crystal & space group & system & functional & remark & result \\
\hline
Nb$_3$Si$_2$ & P4/mbm & DFT-r2SCAN optimised crystal structure & r2SCAN with spin–orbit coupling + Boltzmann transport with a constant mean free path & the same calculation in r2SCAN missed its lab check & ordinary weak-field Hall coefficient at 295 K (negative if electron-like) (field along a) -2.31 ×10⁻¹⁰ m³/C; ordinary weak-field Hall coefficient at 295 K (negative if electron-like) (field along c) -4.09 ×10⁻¹⁰ m³/C; ordinary weak-field Hall coefficient at 295 K (negative if electron-like) (averaged over directions) -2.91 ×10⁻¹⁰ m³/C \\
vacancy-compensated Ge-doped GaN in the layered hexagonal phase, kept flat, with 18.8% Ge and 6.25% vacancies per cation site & - & no applied stress, one SQS realization with cell contents Ga$_{36}$Ge$_9$N$_{48}$ & r2SCAN+rVV10 & not checked against measurements & lattice constant a 3.280 Å; lattice constant c 4.696 Å \\
amorphous InGaZnO4 with 6.9 OH per nm² & - & N atom (bonded to 2 C and Hf, and to Ga of the surface) of intact adsorbed HfCp(NMe2)3, coverage 0.86 per nm² & HSE06 ΔSCF on r2SCAN+rVV10 geometries & its lab check passed, but had no case like this; one small patch, and a learned potential made the glass; the surface is metastable, as it has a lower form & core-level N 1s binding energy (from the vacuum level of the adsorbate-free surface, calibrated to one measured line) 403.37 eV \\
gas-phase reaction Al(C2H5)2(acac) → Al(C2H5)(acac) + C2H5 & - & acac: acetylacetonate & r2SCAN-D4//PBE0-D3(BJ) & not checked against measurements & reaction enthalpy at 298 K 283.7 kJ/mol \\